r²SCAN gives CsSmO2 (space group P63/mmc) a binding energy of a hydrogen-like donor of 36.76 meV, an orbital radius of a hydrogen-like donor of 10.7 Å and a static permittivity that screens a point charge of 17.9.

As measured, Mg2SiO4 (Pnma) has a formation enthalpy of -2174 kJ/mol (298 K). r²SCAN predicts that Mg2SiO4 (space group R-3) (no spin) has a formation energy of -3.04 eV per atom.

r²SCAN predicts that ZrSnSe4 (space group P-3m1) has an electronic permittivity by r2SCAN of 9.64.

r²SCAN predicts that NbCuGe (space group P4/nmm) has a formation energy of -0.35 eV per atom.

r2SCAN+rVV10 predicts that the CaAl2Si2-type BaMg2As2(10-11) surface has an ionization potential of 3.84 eV.

r²SCAN predicts that Be2Pb2AsP3 (space group C2) has an electronic permittivity by r2SCAN of 14.73.

r²SCAN predicts that BiCu3Se4 (space group I-42m) has a formation energy of -0.23 eV per atom.

r²SCAN predicts that TiNiGe (space group Pnma) has an elongation of the equilibrium shape of 1.01, a flatness of the equilibrium shape of 1.07, a share of the equilibrium shape on its main form of face of 22 %, a mean surface energy of the equilibrium shape of 2.03 J/m², a formation energy of a 5 nm particle of -0.482 eV per atom and a sphericity of the equilibrium shape of 0.95.

r²SCAN gives FeBeB (space group Pnma) a shear modulus of 122 GPa and a Young's modulus of 296 GPa.

r²SCAN predicts that KWBr6 (space group Cm) has a volume of 35.2 Å³ per atom.

r²SCAN predicts that Ni28Si42O (space group P1) (spin-paired calculation) has a density of 5.20 g/cm³, a cohesive energy of 5.03 eV/atom and a states at Fermi level of 0.257 per eV per atom.

r²SCAN predicts that the MgRuO4(11-1) surface (space group P21/c) has a work function of 6.39 eV.